DFT results

LDA run on PtSSe in P-3m1, two-dimensional (2D) nanosheet, 4 layers (remark: doubtful: the gap is so narrow that the bands may be crossed or inverted) finished: calculated direct gap Eg,dir = 0.688 eV
r2SCAN+rVV10 run on BaAu5 in P6/mmm, (10-10) surface, 16.0 Å film finished: workfunction = 4.53 eV
PBEsol run on ReGa3 (100) in P4_2/mnm, 9.7 Å film finished: mean NN distance = 2.494 Å, slab thickness d between the centres of the outermost atoms = 8.644 Å, shortest interatomic distance = 2.337 Å
r2SCAN run on MgRu2Sn2 (100) in P4/mbm, 3.7 Å film finished: workfunction = 4.44 eV
PBEsol run on LiNd2O3H in Immm finished: maximum site-projected spin moment = 2.876 Bohr magnetons
MACE-MPA-0 (machine-learned potential) run on TaWSe3Te in P3m1, neutral Te-on-W antisite (next to 6 Se), 36-atom cell, from the pure elements (remark: doubtful: it includes the strain energy of another functional's geometry) finished: formation energy E_f = 3.80 eV
BEEF-vdW run on V5Cu (010) in Cmmm, 6.0 Å film finished: calculated bandgap energy = 0.00 eV
r2SCAN run on WTi3O8 in Pmm2, neutral fluorine interstitial, 24-atom cell finished: near-Fermi-level density of states (DOS, window half-width ≈ 0.4 eV) = 0.250 states/eV per atom, spin polarization P close to the Fermi level = 38.95 %, total spin moment ms of the cell = 2.767 Bohr magnetons, maximum site-projected spin moment = 0.504 Bohr magnetons